Computed values

r²SCAN predicts that ScPdZn2 [Cmcm] has a spectral reflectance R(λ) at 450 nm of 55 %, a spectral reflectance R(λ) at 550 nm of 59 %, a spectral reflectance R(λ) at 633 nm of 57 % and a spectral reflectance R(λ) at 650 nm of 59 %. r²SCAN gives Y6PtZn5 [Cmmm] a spectral reflectance R(λ) at 450 nm of 45 %, a spectral reflectance R(λ) at 550 nm of 48 %, a spectral reflectance R(λ) at 633 nm of 49 % and a spectral reflectance R(λ) at 650 nm of 49 %.